According to DFT-r2SCAN, cubic BN (F-43m) doped with Zn on 1.56% of the B sites (1.3×10²¹ cm⁻³) (periodic dopants in the neutral charge state, lattice vectors of the r2SCAN-relaxed undoped host) (remark: not checked against measurements) has a mean linear lattice strain if the cell were freed of 0.428 %, a linear lattice strain per dopant density of 3.22 Å³ and a computed change in the band gap from the dopants' lattice strain alone of -0.017 eV.
At the r²SCAN+rVV10 + harmonic transition-state theory on rescaled rev-vdW-DF2 geometries and vibrations level, near-surface O out-diffusion in Ru(101̄1) (O coverage 1.5 nm⁻², lowest-energy subsurface site (depth ≤ 2.15 Å) → lowest-energy adsorption site) (remark: the same calculation in rev-vdW-DF2 missed its lab check) shows a log10 of the rate constant in s⁻¹ (200 °C) of 12.8, a log10 of the rate constant in s⁻¹ (300 °C) of 12.9 and a log10 of the rate constant in s⁻¹ (400 °C) of 13.0.
According to harmonic transition-state theory on optB88-vdW//rev-vdW-DF2, MoOCl₄(ads) → MoOCl₃(ads) + Cl(ads) on Si-terminated Mo₃Si(110) at an Cl precoverage of 7.4 nm⁻² (1.35 nm² surface supercell) (remark: the same calculation in rev-vdW-DF2 missed its lab check on clean surfaces' barriers; the layer rearranges into a higher form than its reference, and a lower one may exist; only an estimate, as no saddle converged; may be too fast, as any rise to the separated fragments isn't counted) has a log10 of the forward rate constant in s⁻¹ (200 °C) of -5.1, a log10 of the forward rate constant in s⁻¹ (300 °C) of -2.4 and a log10 of the forward rate constant in s⁻¹ (400 °C) of -0.5.
According to rev-vdW-DF2 with HSE06 band edges, a Pd substitutional on Mo (Pd(Mo)) in α-molybdenum ditelluride (chemical potentials referenced to the elemental phases) (remark: not checked against measurements) has a formation energy with Fermi level in mid gap of 1.82 eV and a most stable charge with Fermi level in mid gap of 0.00 e.
According to DFT-HSE06, the Si–Ge complex (Si(La)–Ge(La)) in A-lanthanum oxide (charge +1, spin 1/2, about C1 symmetry, nucleus: La with 7 O at 2.31 to 3.01 Å, 4.88 Å from the atom with the most spin) (remark: this charge is never the stable one; the isotropic part lacks core polarization) has a principal ¹³⁹La hyperfine value (smallest in size) of 10.5 MHz, a principal ¹³⁹La hyperfine value (middle in size) of 10.6 MHz and a principal ¹³⁹La hyperfine value (largest in size) of 17.7 MHz.
According to RPBE ΔSCF on r²SCAN+rVV10 geometries, a Cl atom (bonded to Si of the surface; one of 2 alike) of reacted PCl3 (split into P (on Co and Si), 2 × Cl (on Si) and Cl (on Co and Si)) on bare CoSi2(111), ending in a Si-Co-Si trilayer (coverage 0.91 per nm²) (remark: its lab check passed, but had no case like this; other products may be lower) has a core-level Cl 2p3/2 binding energy (from the Fermi level, calibrated to one measured line) of 198.38 eV.
According to rev-vdW-DF2, Cu(Me-amd) adsorbed on Al/Cu-terminated θ-CuAl2(101) (Me-amd: N,N'-dimethylacetamidinate) (remark: this method missed its lab check on binding energies) has a harmonic free energy of adsorption at 10 Pa (200 °C) of -3.19 eV, a harmonic free energy of adsorption at 10 Pa (300 °C) of -2.89 eV and a harmonic free energy of adsorption at 10 Pa (400 °C) of -2.58 eV.
At the DD-PBE0 level, interstitial Cl in amorphous In-Ga-Zn-O with an In:Ga:Zn atomic ratio of 4:1:1 (mean over sites, Fermi level at the conduction band minimum, against ½Cl₂) (remark: a learned potential made the glass; not checked against measurements) shows a formation energy (charge -1) of -0.92 eV.
At the HSE06-D3(BJ)//r²SCAN+rVV10 level, the reaction Zr* + F* + SiCl4(g) → ZrCl* + SiFCl3(g) at a top Zr atom (originally bonded to 6 F; already out on the surface, 6.4 Å from its lattice site) on surface-fluorinated monoclinic ZrO₂(1̄11) (F coverage: 18.0 atoms/nm²) (1.33 nm² supercell with the surface rebuilt) (remark: not checked against measurements; the surface has many rebuilt forms, and lower ones may exist; the surface is metastable, as it has a lower form) shows a reaction energy of the ligand's uptake of -0.29 eV.
At the DD-PBE0 + transition-state theory with r²SCAN prefactors level, Cl on O's site in amorphous In-Ga-Zn oxide (In:Ga:Zn = 2:1:2) (mean over sites) (remark: a learned potential made the glass; not checked against measurements; a lower hop is often missed; one hop doesn't show how mobile it is) shows a log10 of the lowest-barrier hop's rate per second (charge +1, Cl moves to another place, at 100 °C) of -6.1, a log10 of the lowest-barrier hop's rate per second (charge +1, Cl moves to another place, at 250 °C) of -0.8 and a log10 of the lowest-barrier hop's rate per second (charge +1, Cl moves to another place, at 400 °C) of 2.1.
At the DFT-PBEsol level, interstitial F at the coincidence interface of B20 CoSi(001) with TiN(001) (1 solute per 0.77 nm², 4:9 surface unit cell match, twist angle 0°, TiN strain -2.4% and -2.4%) (remark: not checked against measurements; an idealized interface, with no sites tried inside the TiN; the interface was relaxed in a higher electronic state) shows a segregation energy from an interstitial site in bulk CoSi (negative if bound) (most stable site) of -4.65 eV.
According to r²SCAN on r²SCAN+rVV10 geometries, a C atom (bonded to 3 H and C; one of 2 alike) of intact adsorbed AlMe2(OiPr) on clean NiSi(010) (Pnma setting, b the shortest axis) (areal coverage of 0.44 per square nanometer) (remark: the thin slab distorts; the surface is metastable, as it has a lower form; at best metastable, as a reacted form is lower) has a Bader charge of C (ground state) of -0.01 e, a Bader charge of C (with the core hole, counting its charge) of -1.11 e, an adsorbate's gain of Bader electrons with the core hole (which overstates the charge transfer) of 0.28 and a range of the initial-state C 1s shifts over the like atoms (highest less lowest) of 0.13 eV.